DFT results

Rb$_{2}$CoSe$_{2}$ in Ibam by HSE06 -> computed electronic band gap 3.3 eV
Be$_{3}$Hg$_{2}$Si$_{5}$As$_{10}$ in I-4 by HSE06 with spin-orbit coupling -> computed electronic band gap 1.5 eV